Computed values

We ran DFT-r2SCAN on Ni on Al's site at the antiphase boundary on (112) in NiAl (space group Pm-3m) (with a shift of 1/2[11-1]) and found that its nickel Bader net charge at the nearest site to the fault plane is -0.86 e, its nearest-neighbour distance of Ni at the site closest to the fault plane is 2.416 Å, its Q_Bader(Ni), far from the fault is -0.22 e, its nearest-neighbor distance of Ni far from the fault is 2.496 Å and its V_rel (far from the fault) is -3.0 Å³.